Within r2SCANh, ZrGeO4 in I4_1/a is found to have an isotropic shear modulus of 102 GPa, an isotropic Young's modulus of 267 GPa, an isotropic Poisson's ratio of 0.311, an elastic constant C11 of 435 GPa, an elastic constant C12 of 185 GPa and an elastic constant C13 of 144 GPa.
columbite CoNb2O6 was studied in RPBE, where its electronic permittivity equals 6.85.
Measurements on CuInS2 (I-42d) find a band gap of 1.5 eV (chalcopyrite). Within r2SCAN0, chalcopyrite CuInS2 (structure relaxed at the r²SCAN level) is found to have a calculated least direct gap of 2.06 eV.
As measured, V4O7 (P-1) has a Debye temperature of 729 K. V4O7 in P-1 was studied in optB88-vdW, where its longitudinal speed of sound equals 8.30 km/s, its transverse speed of sound equals 4.31 km/s and its Debye temperature equals 662 K.